Calculated properties

According to PBE+D3(BJ), PtSSe (P3m1) (uniaxial [1-100] strain of +2%) has a DOS near E_F (about ±0.4 eV) of 0.213 states/eV per atom, a strain-induced change in total energy of 3.357 meV/atom and a σ (uniaxial, tension positive) of 3.025 GPa. According to LDA, Sc4Co7Ge6 (Im-3m) has a DOS near E_F (about ±0.4 eV) of 0.589 states/eV per atom. At the PBEsol level, Sn2Si4C5Ge (P3m1) (+1.2% biaxial strain in the (10-10) plane) shows a DOS near E_F (about ±0.4 eV) of 0.155 states/eV per atom, a strain-induced change in total energy of 3.523 meV/atom and a ⟨σ_∥⟩ (tension positive) of 3.524 GPa. According to PBEsol, Fe3Co2Ni7 (Amm2) (+1% uniaxial strain along [001]) has a DOS near E_F (about ±0.4 eV) of 0.826 states/eV per atom, a spin polarization around the Fermi energy of -50.56 %, a largest atomic spin magnetic moment of 2.754 Bohr magnetons, a strain-induced change in total energy of 0.821 meV/atom and a σ (uniaxial, tension positive) of 2.738 GPa. According to r2SCAN, TaTiC2 (P-6m2) has a DOS near E_F (about ±0.4 eV) of 0.411 states/eV per atom. According to WC, Ba2LaCu2BiO7 (Pmm2) (remark: doubtful) has a DOS near E_F (about ±0.4 eV) of 0.195 states/eV per atom. At the PBE level, Ga6PAs3Sb2 (P3m1) (in the In6PAs3Sb2 lattice) shows a DOS near E_F (about ±0.4 eV) of 0.478 states/eV per atom. At the PBEsol level, HfTiVN3 (P-3m1) (ordering with P-3m1 symmetry, 0% of pairs unlike) shows a DOS near E_F (about ±0.4 eV) of 0.521 states/eV per atom and an energy per atom referenced to the P3m1 atomic arrangement of 5.688 meV/atom. At the r2SCAN level, Mn3SnN (R-3m) ((0001) plane strained biaxially by +1.6%) shows a DOS near E_F (about ±0.4 eV) of 0.419 states/eV per atom and a largest atomic spin magnetic moment of 2.986 Bohr magnetons. Experiment gives unstrained Mn3SnN (T1 tetragonal (c/a > 1)) an ordered moment of 3.5 μB (for Mn, Mn(III) site, approximate, preliminary data, neutron diffraction). At the PBEsol level, MgTc4O8 (R-3m) shows a DOS near E_F (about ±0.4 eV) of 0.335 states/eV per atom. At the PBEsol level, Sn4GeSi7 (Cm) (uniaxial [010] strain of +1%) shows a DOS near E_F (about ±0.4 eV) of 0.151 states/eV per atom, a strain-induced change in total energy of 0.435 meV/atom and a σ (uniaxial, tension positive) of 0.703 GPa. According to LDA, HfTaSi4 (Pmma) has a DOS near E_F (about ±0.4 eV) of 0.378 states/eV per atom. At the rev-vdW-DF2 level, W2Sn2S5Se3 (Cm) (remark: doubtful: the average over energy may be far from the value at the Fermi level itself, and can even change the other way) shows a DOS near E_F (about ±0.4 eV) of 0.367 states/eV per atom. According to PBEsol, Ti3C2Si (P6_3/mmc) ((0001) plane strained biaxially by +3%) has a DOS near E_F (about ±0.4 eV) of 0.323 states/eV per atom. According to LDA, LuLaRu6Sn4 (P6/mmm) (at 3 GPa) (remark: doubtful) has a DOS near E_F (about ±0.4 eV) of 1.093 states/eV per atom. At the PBEsol level, Ge3Sb2Se3Te3 (C2/m) ((001) plane strained biaxially by +1.6%) shows a DOS near E_F (about ±0.4 eV) of 0.281 states/eV per atom, a strain-induced change in total energy of 4.268 meV/atom and a ⟨σ_∥⟩ (tension positive) of 1.625 GPa. According to r2SCAN+D3(BJ), Ga5SbP6 (P3m1) has a DOS near E_F (about ±0.4 eV) of 0.245 states/eV per atom. At the LDA level, Cr3MoO12 (Pmm2) shows a DOS near E_F (about ±0.4 eV) of 0.180 states/eV per atom. According to PBEsol, thiospinel CuCo2S4 has a DOS near E_F (about ±0.4 eV) of 0.483 states/eV per atom. According to r2SCAN, β-Ag2Te ([010], [100] shear strain component = +4.5%) (remark: doubtful) has a DOS near E_F (about ±0.4 eV) of 0.041 states/eV per atom. According to vdW-DF-cx, Ru2IrNiSi8 (R3m) (at 10 GPa) has a DOS near E_F (about ±0.4 eV) of 0.357 states/eV per atom. At the PBEsol level, Zr2TiMoSi8 (P2) shows a DOS near E_F (about ±0.4 eV) of 0.291 states/eV per atom. According to PBEsol, TaSiC2 (P3m1) (P3m1 order with 38% unlike pairs) has a DOS near E_F (about ±0.4 eV) of 0.327 states/eV per atom. According to r2SCAN, ScBa2Cu3O7 (Pmmm) (at 2 GPa) (remark: doubtful) has a DOS near E_F (about ±0.4 eV) of 0.214 states/eV per atom. According to r2SCAN, YCu4Al8 (I4/mmm) has a DOS near E_F (about ±0.4 eV) of 0.240 states/eV per atom. According to PBE, Li2Pt7Pd7 (Cm) ((010) plane strained biaxially by +1.6%) has a DOS near E_F (about ±0.4 eV) of 1.107 states/eV per atom, a strain-induced change in total energy of 6.652 meV/atom and a ⟨σ_∥⟩ (tension positive) of 4.783 GPa. According to PBEsol, ZrPd6Ge3Si3 (P-6m2) has a DOS near E_F (about ±0.4 eV) of 0.491 states/eV per atom. According to PBE, Hf7NbN8 (C2/m) has a DOS near E_F (about ±0.4 eV) of 0.322 states/eV per atom. According to PBEsol, ScRh6C2Te2 (Pm) has a DOS near E_F (about ±0.4 eV) of 0.548 states/eV per atom. According to PBEsol, Fe2PtPd (Pmm2) (AFM, alternating (010) planes) has a DOS near E_F (about ±0.4 eV) of 1.358 states/eV per atom, a spin polarization around the Fermi energy of -12.55 %, a largest atomic spin magnetic moment of 3.032 Bohr magnetons and an energy relative to the ferromagnetically initialized state of 180.2 meV per Fe atom. According to PBE+D3, Al2B2N3P (P3m1) has a DOS near E_F (about ±0.4 eV) of 0.132 states/eV per atom. At the LDA (VWN) level, TiCo6Ge4Si2 (P-6m2) shows a DOS near E_F (about ±0.4 eV) of 0.751 states/eV per atom.